[DFT-r2SCAN] Cu2SO4 (C2/c), at 300 K: median vg (heat carriers, lowest-κ direction) = 1.0 km/s
[DFT-r2SCAN] Ca₂CuAu₃Ga₄ (P-4m2, tetragonal): rigidity modulus = 19.1 GPa, elastic modulus = 53.2 GPa, Poisson's ratio ν = 0.39, universal anisotropy index A^U = 0.50
[r2SCAN+rVV10] CsAgOsBr6 (P312): average QTAIM charge of Cs = 0.87 e, average QTAIM charge of Ag = 0.54 e, average QTAIM charge of Os = 1.15 e, average QTAIM charge of Br = -0.43 e
[HSE06 + spin-orbit coupling] Zn₂TiO₄ (Fd-3m, cubic), electrons as charge carriers: S at carrier concentration 1e+18 cm⁻³ and T = 900 K = -879 μV K⁻¹, S at carrier concentration 1e+19 cm⁻³ and T = 900 K = -681 μV K⁻¹, S at carrier concentration 1e+20 cm⁻³ and T = 900 K = -482 μV K⁻¹, S at carrier concentration 1e+21 cm⁻³ and T = 900 K = -284 μV K⁻¹
[DD-RSH-CAM] Tl₂GeSe₃ (P-1, triclinic), point defect V_Se, crystallographic site 2i, (x, y, z) = (0.24, 0.78, 0.08) (remark: further charges may be stable; From another starting structure this defect rearranged the whole cell, so a lower form exists, its energies are upper limits, and its levels may be wrong): ε(+2/0) − Ev = 0.24 eV, Ec − ε(+2/0) = 1.49 eV
[DFT-HSE06] non-crystalline O₆₆.₆₇Hf₃₃.₃₃, point defect Co_Hf, average over sites (remark: this method missed its lab check; a learned potential made the glass; only 2 of 6 sites gave a value): vertical trap level above the valence band edge for q = -1 → 0 = 0.14 eV, unrelaxed charge transition level, energy below E_CBM, -1 → 0 in the -1 geometry = 5.56 eV
[r2SCAN + spin-orbit coupling] Zr₂TiBi (P4/mmm, tetragonal): magnetocrystalline anisotropy energy per unit volume = 0.084 MJ/m³, magnetocrystalline energy = 0.047 meV per magnetic atom
[G0W0@r2SCAN] La3CuO2S3 (Pnma), on the r2SCAN structure: calculated bandgap energy = 2.1 eV